Calculated properties

amorphous Zr95La5 oxynitride with 20% N | r²SCAN with HSE06's shift (remark: a learned potential made the glass) | calculated Tauc bandgap E$_g$ 3.70 eV | RI at 633 nm 2.352
melt-quenched amorphous Si$_{31.1}$Al$_{8.8}$O$_{30.1}$N$_{30.1}$ | r²SCAN with HSE06's shift (remark: a learned potential made the glass) | calculated Tauc bandgap E$_g$ 5.07 eV | RI at 633 nm 1.820
melt-quenched amorphous lanthanum hafnium oxide (La$_{0.6}$Hf$_{0.4}$O$_{1.7}$) | r²SCAN with HSE06's shift (remark: a learned potential made the glass) | calculated Tauc bandgap E$_g$ 5.23 eV | RI at 633 nm 2.056
melt-quenched amorphous titanium tantalum zirconium oxide (Ti$_{0.45}$Ta$_{0.3}$Zr$_{0.25}$O$_{2.15}$) | r²SCAN with HSE06's shift (remark: a learned potential made the glass) | calculated Tauc bandgap E$_g$ 4.31 eV | RI at 633 nm 2.258
amorphous Zn42Ge30W20In8 oxide | r²SCAN with HSE06's shift (remark: a learned potential made the glass) | calculated Tauc bandgap E$_g$ 4.07 eV | RI at 633 nm 1.907
melt-quenched amorphous lead bismuth barium oxide (Pb$_{0.5}$Bi$_{0.3}$Ba$_{0.2}$O$_{1.15}$) | r²SCAN with HSE06's shift (remark: a learned potential made the glass) | calculated Tauc bandgap E$_g$ 2.71 eV | RI at 633 nm 2.316
amorphous As44Sb13Ge6Te37 | r²SCAN with HSE06's shift (remark: a learned potential made the glass; this method failed a lab check: Tauc gap, between like materials) | calculated Tauc bandgap E$_g$ 0.724 eV
melt-quenched amorphous silicon yttrium aluminum boron oxide (Si$_{0.4}$Y$_{0.28}$Al$_{0.22}$B$_{0.1}$O$_{1.7}$) | r²SCAN with HSE06's shift (remark: a learned potential made the glass) | calculated Tauc bandgap E$_g$ 6.37 eV | RI at 633 nm 1.670
melt-quenched amorphous Hf$_{27.7}$Si$_{10.8}$O$_{30.8}$N$_{30.8}$ | r²SCAN with HSE06's shift (remark: a learned potential made the glass) | calculated Tauc bandgap E$_g$ 3.56 eV | RI at 633 nm 2.292
amorphous Si72Y18Al10 oxide | r²SCAN with HSE06's shift (remark: a learned potential made the glass) | calculated Tauc bandgap E$_g$ 6.70 eV | RI at 633 nm 1.587
melt-quenched amorphous Se-Sb-Si (28 at.% Sb and 14 at.% Si, balance Se) | r²SCAN with HSE06's shift (remark: a learned potential made the glass; this method failed a lab check: Tauc gap, between like materials) | calculated Tauc bandgap E$_g$ 1.45 eV
melt-quenched amorphous titanium bismuth niobium oxide (Ti$_{0.51}$Bi$_{0.4}$Nb$_{0.09}$O$_{1.845}$) | r²SCAN with HSE06's shift (remark: a learned potential made the glass) | calculated Tauc bandgap E$_g$ 3.64 eV | RI at 633 nm 2.439
melt-quenched amorphous silicon aluminum yttrium oxide (Si$_{0.5}$Al$_{0.34}$Y$_{0.16}$O$_{1.75}$) | r²SCAN with HSE06's shift (remark: a learned potential made the glass) | calculated Tauc bandgap E$_g$ 6.52 eV | RI at 633 nm 1.615
amorphous Hf59Ti24Ta17 oxide | r²SCAN with HSE06's shift (remark: a learned potential made the glass) | calculated Tauc bandgap E$_g$ 4.32 eV | RI at 633 nm 2.181
melt-quenched amorphous Ge-Se-Te (32 at.% Se and 32 at.% Te, balance Ge) | r²SCAN with HSE06's shift (remark: a learned potential made the glass; this method failed a lab check: Tauc gap, between like materials) | calculated Tauc bandgap E$_g$ 0.845 eV
amorphous Si57Al43 oxide | r²SCAN with HSE06's shift (remark: a learned potential made the glass) | calculated Tauc bandgap E$_g$ 6.53 eV | RI at 633 nm 1.534